DFT results

compound & symmetry & functional & electrons per atom (filled shells, O 2p) & band centre from the valence band top (filled shells, O 2p) [eV] \\
\hline
Zn(NO$_{3}$)$_{2}$·2H$_{2}$O & P2$_{1}$/c, #14 & r²SCAN+rVV10 & 4.7 & -3.58 \\